Computed values

crystal  system  method  remark  ²⁷Al Fermi contact coupling A_iso [MHz]  ²⁷Al dipolar hyperfine coupling b (A∥ = a_iso + 2b) [MHz]
w-aluminum nitride  Pt atom occupying an Al lattice site, charge -2, spin 1/2, about C1 symmetry, nucleus: Al with 4 N at 1.88 to 1.89 Å, 5.08 Å from the atom with the most spin  PBEsol on HSE06 geometries  the isotropic part lacks core polarization  9.37  0.89
alpha-alumina  interstitial Co atom, charge 0, spin 1/2, about C1 symmetry, nucleus: Al with 5 O at 1.81 to 2.22 Å and 1 Co at 2.07 Å, 2.07 Å from the atom with the most spin  PBEsol on HSE06 geometries  this charge is never the stable one; the isotropic part lacks core polarization  -169  -2.58